When TaMoRh₈ [Cmmm, #65] is calculated with r2SCAN meta-GGA, the calculated density is 12.79 g/cm^3, the mean nearest-neighbour distance is 2.697 angstrom, the lattice parameter a is 3.855 angstrom, the lattice parameter b is 19.22 angstrom, the c-axis length is 3.855 angstrom and the mean bond length at the Mo site for 12-fold coordination is 2.732 angstrom.
When Ce6Ge3Br4Cl2 [C2/m] is calculated with rev-vdW-DF2, the calculated density is 5.345 g/cm^3, the mean nearest-neighbour distance is 2.933 angstrom, the lattice parameter a is 7.308 angstrom, the lattice parameter b is 12.67 angstrom, the c-axis length is 9.727 angstrom and the conventional unit-cell parameter β is 90.42 degrees.